First-principles data

The nearest metal to an H on metal at an O vacancy holding two H (charge 0) in amorphous In-Zn mixed oxide with a molar In-to-Zn ratio of 2:1 was studied in HSE06 ΔSCF on r²SCAN geometries (remark: not checked against measurements; a learned potential made the glass; some sites aren't minima in HSE06; some sites include a lasting rearrangement of the glass), where its core-level In 3d binding-energy shift (relative to its element's mean in the defect-free film, mean over 12 sites where that is In) equals -0.07 eV, its core-level In 3d binding-energy shift (relative to its element's mean in the defect-free film, lowest of 12 sites where that is In) equals -0.57 eV, its core-level In 3d binding-energy shift (relative to its element's mean in the defect-free film, highest of 12 sites where that is In) equals 0.27 eV, its scatter (1σ) of the core-level In 3d binding-energy shift (over 12 sites where that is In) equals 0.28 eV, its core-level In 3d binding-energy shift (relative to its element's mean in the defect-free film, mean over the 6 sites where it's bonded to 4 O and 1 H) equals 0.07 eV and its core-level In 3d binding-energy shift (relative to its element's mean in the defect-free film, mean over the 5 sites where it's bonded to 5 O and 1 H) equals -0.30 eV.

A Ga atom (with a share of the trapped electrons; neighbours O at 1.86, 1.88 and 1.96 Å; nearest metal Zn at 2.46 Å; 1.83 Å from the defect) at an O vacancy holding one H (charge -1; as H on metal; the missing O was bonded to 1 Ga and 2 Zn; nearest metals Zn at 1.4 Å, Ga at 1.8 Å, Zn at 2.0 Å, Zn at 3.4 Å and In at 3.6 Å) in amorphous In-Ga-Zn oxide (In:Ga:Zn = 1:1:4) was studied in r2SCAN meta-GGA (remark: a learned potential made the glass; it may ionize in a larger cell; metals trap two of the electrons, and in HSE06 such forms are almost never as stable as charge +1), where its gain of s electrons in the atom's sphere (relative to the same atom without the defect) equals 0.14.

Within RPBE+D4, Mg substituting for Co at the coincidence interface of Si-terminated CoSi2(111) with two sheets of graphene (one solute atom per 1.10 nm², matched at 3:7 surface cells, rotated by 10.9°, graphene strained by 0.1% and 0.1%) (remark: the same calculation in r2SCAN missed its lab check; an idealized interface, with no sites tried inside the graphene; its dispersion energy is unsure; its electronic state is unsure) is found to have a Rice-Wang change in the work of separation per solute atom (negative if embrittling) (solute on the graphene fracture surface) of 2.03 eV.

Within r²SCAN+rVV10//rev-vdW-DF2, the dissociation step *CF₃C(O)₂CC(CF₃)O → *CC(CF₃)O + *CF₃C(O)O on the (100) facet of Ir (remark: not checked against measurements) is found to have a reaction energy (each species adsorbed separately) of -0.47 eV.